orthorhombic TiWB2 (titanium tungsten boride) [No. 26], neutral Ti-on-W antisite defect (Ti_{W}), pure-element reservoirs, 32-atom supercell by DFT (r2SCAN) → formation energy -0.71 eV
orthorhombic ScNi3B2 (scandium nickel boride) [No. 74], neutral Ni-on-Sc antisite defect (Ni_{Sc}), pure-element reservoirs, 36-atom supercell by DFT (r2SCAN) → formation energy 1.80 eV
trigonal CsCu3S2 (cesium copper sulfide) [No. 164], neutral Cu-on-S antisite defect (Cu_{S}), pure-element reservoirs, 36-atom supercell by DFT-PBEsol → formation energy 4.64 eV
trigonal MgZrPd intermetallic [No. 157], neutral Pd-on-Mg antisite defect (Pd_{Mg}), pure-element reservoirs, 27-atom supercell by r²SCAN+SOC (remark: doubtful: it includes the strain energy of another functional's geometry) → formation energy -0.79 eV
monoclinic Zr4GeP2 [No. 11], neutral P monovacancy (V_{P}), pure-element reservoirs, 28-atom supercell by r²SCAN+SOC (remark: doubtful: it includes the strain energy of another functional's geometry) → formation energy 3.85 eV
tetragonal La2Ir3NiP4 (lanthanum iridium nickel phosphide) [No. 115], neutral La monovacancy (V_{La}), pure-element reservoirs, 40-atom supercell by PET-OMat-S (machine-learned potential) → formation energy 4.60 eV
full-Heusler TiMn2Al, neutral Ti-on-Al antisite defect (Ti_{Al}), pure-element reservoirs, 32-atom supercell by DFT-PBEsol → formation energy 0.42 eV
La2Ir4GaSi3 [P-4m2], neutral Ir vacancy (site 2 of 3), 30-atom cell, from the pure elements by mBEEF (remark: doubtful: it includes the strain energy of another functional's geometry) → formation energy 2.52 eV
cubic HfFe4Pt intermetallic [No. 216], neutral Hf monovacancy (V_{Hf}), pure-element reservoirs, 24-atom supercell by hybrid DFT (HSE06) (remark: doubtful: it includes the strain energy of another functional's geometry) → formation energy 3.43 eV
trigonal Ga8TeSe6S [No. 156], neutral Se monovacancy (V_{Se}) (site 2 of 6), pure-element reservoirs, 48-atom supercell by DFT (LDA) (remark: doubtful: it includes the strain energy of another functional's geometry) → formation energy 3.09 eV
monoclinic Mn2SnS6 (manganese tin sulfide) [No. 12], neutral S monovacancy (V_{S}) (next to 1 Mn and 2 Sn), pure-element reservoirs, 27-atom supercell by MACE-MPA-0 (machine-learned potential) (remark: doubtful: it includes the strain energy of another functional's geometry) → formation energy 0.97 eV
Mg3Pt4Zn [I4/mmm], neutral Mg-on-Zn antisite, 32-atom cell, from the pure elements by DFT (r2SCAN) → formation energy -0.50 eV
orthorhombic Mn6B2Si [No. 71], neutral Si monovacancy (V_{Si}) (10-fold site), pure-element reservoirs, 36-atom supercell by r²SCAN+rVV10 (remark: doubtful: the cells may be in different spin or electronic states, so their differences needn't come from the stated change) → formation energy -2.74 eV
tetragonal HfZr2Pd intermetallic [No. 123], neutral Pd-on-Zr antisite defect (Pd_{Zr}), pure-element reservoirs, 32-atom supercell by vdW-DF-cx (remark: doubtful: it includes the strain energy of another functional's geometry) → formation energy -0.04 eV
orthorhombic PuCo2Si2 (plutonium cobalt silicide) [No. 69], neutral Co-on-Pu antisite defect (Co_{Pu}), pure-element reservoirs, 30-atom supercell by PET-OMat-S (machine-learned potential) → formation energy 3.47 eV
monoclinic TaSn2SSe5 [No. 8], neutral Se monovacancy (V_{Se}) (site 3 of 5), pure-element reservoirs, 27-atom supercell by HSE06+D3(BJ) (remark: doubtful: it includes the strain energy of another functional's geometry) → formation energy 1.78 eV